dipalladium silicide (P6̄2m, #189), Cr replacing Si, most favorable crystallographically distinct site, rich conditions limited only by the pure elements or spontaneous vacancies, no other intermetallics or compounds included
functional: r2SCAN
remark: not checked against measurements
Cr impurity formation energy in the Pd-rich limit, referenced to bulk Cr: -0.03 eV
Cr impurity formation energy in the Si-rich limit, referenced to bulk Cr: 2.05 eV

gaseous Co(CO)2(NO)(PMe3)⁺, doublet, cation of: dicarbonyl(nitrosyl)(trimethylphosphine)cobalt
functional: ωB97X-D3(BJ)
q_Hirshfeld(Co): 0.10 e
Hirshfeld charge q(CO) of each carbonyl ligand: 0.15 e
Hirshfeld charge on the nitrosyl ligand: 0.12 e
Hirshfeld charge on the trimethylphosphine ligand: 0.48 e
Hirshfeld spin population ρ_spin(Co): 1.53
Hirshfeld spin population per carbonyl ligand: 0.04

4H-carborundum, complex formed by a vacancy on the Si sublattice and vanadium replacing Si, 4H polytype, charge -2, spin 1/2, on the hexagonal site of Si and the quasi-cubic site of Si, about C1 symmetry, nucleus: C with 3 Si at 1.79 to 1.81 Å, 3.31 Å from the atom with the most spin
functional: r2SCAN on HSE06 geometries
remark: the ground state is unsure; in a test radical the isotropic part was over 25% off the all-electron value
¹³C Fermi contact term a: 66.7 MHz
dipolar part of the ¹³C hyperfine interaction, (A∥ − A_iso)/2: 18.4 MHz

gaseous BMe2(PH3), name: dimethyl(phosphine)boron
functional: binary-encounter-Bethe (BEB) theory on G0W0 levels//ωB97X-D3(BJ)
remark: this method missed its lab check
peak value of the total electron ionisation cross-section Q_ion: 14.6 Å²

zinc-blende CdTe (F-43m), interstitial H
functional: G0W0@r2SCAN + r2SCAN+rVV10 relaxation energies
remark: spin-orbit coupling matters here, and is left out; not converged with the cell's size; not checked against measurements
(1+/1-) transition level above the valence band: 1.32 eV

amorphous indium-gallium oxide (1:2 In:Ga), O atom (bonded to 2 In and 1 Ga; 2.42 Å from the defect) at interstitial H (charge -1; as a hydroxyl; nearest metals Ga at 2.4 Å, Ga at 2.6 Å, In at 2.7 Å, Ga at 2.9 Å and In at 2.9 Å)
functional: HSE06 on r2SCAN geometries
remark: such values missed their lab check; a learned potential made the glass; metals trap two of the electrons, and in HSE06 such forms are almost never as stable as charge +1; includes a lasting rearrangement of the glass
nuclear quadrupole coupling constant C_Q of ¹⁷O: 4.11 MHz

thin-film GaN(0001) capacitor (wurtzite phase, NiO₂-terminated LaNiO₃(001) electrodes, short-circuited), single domain, 8 cation planes thick, cubic perovskite LaNiO₃ strained to the film's lattice
functional: PBEsol with a finer k-mesh on r2SCAN+rVV10 geometries
remark: the same calculation in r2SCAN+rVV10 missed its lab check; an electrode reconstructed; an interface reacted; sensitive to spin; includes any change in the interface's bonding
electron barrier change ΔΦ_n upon polarization switching (away from the electrode minus toward it): 0.06 eV

the gas-phase dissociative ionization e⁻ + SiF3(hmds) → SiF3 + hmds⁺ (rearranged) + 2 e⁻, hmds: bis(trimethylsilyl)amido
functional: PBE0-D3(BJ)//ωB97X-D3(BJ)
remark: not checked against measurements
thermodynamic threshold energy at 0 K: 10.78 eV